[DFT-LDA] ferroelectric orthorhombic HfO2, (010) surface plane, film thickness 10.1 Å: computed band gap = 3.3 eV [experimental value: bulk HfO2 (phase not stated): band gap 5.8 eV (approximate)]
[PBE+D3(BJ)] cubic BP, (110) surface plane, film thickness 8.0 Å: computed band gap = 0.6 eV [experimental value: bulk BP (F-43m): band gap 2.1 eV (indirect)]